formula & symmetry & system & theory & remark & result \\
\hline
the reaction Ru(CO)4* → Ru(CO)3* + CO* on Al-terminated RuAl(100) precovered with 1.9 CH3CH(CH2)CH3 per nm² & - & 1.07 nm² cell & rev-vdW-DF2 & this method missed its lab check on clean surfaces' barriers; the top lies below the separated reactants or products & apparent activation barrier, referenced to the gas-phase reactant -3.01 eV; ETS(covered) − ETS(clean), both relative to the gas phase 0.04 eV \\
H interstitial in amorphous In-Ga-Sn-O (In:Ga:Sn = 4:1:1) & - & simulation cell of 155 atoms, sample ID 5 & HISS & a learned potential made the glass; not checked against measurements & (+1/-1) transition level below the conduction band minimum (most stable site for each charge state, hydride only for charge -1) -0.98 eV; E_CBM − ε(+1/-1), each charge state in its own ground-state site -0.86 eV \\
pristine monoclinic ZrO₂(1̄11) & - & C atom (in CH3Cl2Si; bonded to 3 H and Si) of reacted SiMeCl3 (split into CH3Cl2Si (on O and Zr) and Cl (on Zr)), 0.75 nm⁻² coverage & PBEsol ΔSCF on r2SCAN+rVV10 geometries & its lab check passed, but had no case like this; other products may be lower & C 1s core ionization energy (relative to the vacuum level of the surface with no adsorbate, calibrated using one experimental peak) 289.99 eV \\
Cl-modified NiAl(110) (4.3 Cl nm⁻² added to the bare surface) & - & recoil ejection of Cl from the surface, kick along the outward normal to the Cl atom, which has 1 Cl-Ni and 1 Cl-Al bonds to the surface and is outermost, 0.92 nm² cell at 0 K & r2SCAN+rVV10 on r2SCAN geometries & not checked against measurements & energy to remove a neutral Cl atom to infinity without relaxation 3.60 eV \\
monoclinic HfO₂ & P2₁/c & Hᵢ-Ta_Hf, spin-polarized, total moment 1 μB at charge state +1 and 0 μB at charge state 0, not the lowest-energy structure but a metastable one at charge state +1 & HISS + one-dimensional multiphonon theory with HSE06 coupling & one charge is never the lowest (negative U); a lower electronic state was found; one vibration describes it poorly; other routes probably dominate; such values missed their lab check badly, and real capture can be far faster & direct multiphonon electron capture cross-section at room temperature, charge state +1 1.9e-16 cm² \\
MgO & - & Tc_Mg center, spin magnetic moments of 2 and 3 μB in charge states +3 and +2, respectively & DD-r2SCAN + one-dimensional multiphonon theory with HSE06 coupling & other routes probably dominate; the repulsion is overstated; such values missed their lab check badly, and real capture can be far faster & direct multiphonon hole capture cross-section at room temperature, charge state +2 1.1e-24 cm² \\
AlN & P6₃mc & decohesion at a (101̄0) layer of iron atoms substituting for aluminum, wurtzite, 1.62 Fe atoms/nm² (1 per 4 primitive surface cells), charge-neutral supercell, cleaved across an interlayer spacing of 1.79 Å, both faces terminated by Al and N & r2SCAN & - & normal traction Tn at rigid opening δ = 0.25 Å 37.0 GPa; normal traction Tn at rigid opening δ = 0.45 Å 43.1 GPa; normal traction Tn at rigid opening δ = 0.65 Å 40.8 GPa; normal traction Tn at rigid opening δ = 0.9 Å 33.7 GPa; normal traction Tn at rigid opening δ = 1.4 Å 18.8 GPa; normal traction Tn at rigid opening δ = 2.2 Å 6.00 GPa \\
TiAl₃ & I4/mmm & vacancy-mediated migration of Mn, starting from Mn_Al + V_Al, lowest-energy pair with Mn moved to the Ti site & RPBE on r2SCAN geometries & - & m_Mn, lowest-energy state 2.73 Bohr magnetons \\
near-interface In vacancy at Al₂O₃ on In-terminated InP(001) & - & 3.5 Å deep in InP, measured from interface 1 (upper cation-terminated (001) face of InP against Al₂O₃), 4 P neighbours & r2SCAN & one site in one model; one charge is only metastable; the defect moves or rebonds away from this site; includes a wider rearrangement of the stack; the same calculation in HSE06 missed its lab check & thermodynamic charge transition level ε(0/-1) referenced to the InP valence band maximum 1.18 eV \\
gaseous Co(CO)(NO)(SMe2) & - & name: carbonyl(dimethyl sulfide)(nitrosyl)cobalt & binary-encounter-Bethe (BEB) theory on G0W0 levels//ωB97X-D3(BJ) & not checked against measurements; spin-contaminated & total electron-impact ionization cross section Q_ion(50 eV) 18.6 Å²; total electron-impact ionization cross section Q_ion(70 eV) 20.2 Å²; total electron-impact ionization cross section Q_ion(100 eV) 20.4 Å²; total electron-impact ionization cross section Q_ion(200 eV) 17.3 Å²; total electron-impact ionization cross section Q_ion(500 eV) 10.9 Å²; total electron-impact ionization cross section Q_ion(1000 eV) 6.80 Å² \\
anatase (TiO₂) & - & N_O-F_O, charge 0, Cs symmetry, atom: the defect's N, with 3 Ti as neighbours & RPBE at r2SCAN's lattice & - & highest single-atom vibrational wavenumber with all other atoms frozen 750 cm⁻¹ \\
GaAl₃P₄ & P4̄3m & Nb_Ga center, atomically ordered alloy & HSE06 & - & dNN(Nb–P) at q = +2 2.40 angstrom; off-center distance of the Nb dopant, charge state +2 0.02 angstrom; dNN(Nb–P) at q = +1 2.43 angstrom; off-center distance of the Nb dopant, charge state +1 0.01 angstrom; dNN(Nb–P) at q = 0 2.45 angstrom; off-center distance of the Nb dopant, charge state 0 0.01 angstrom \\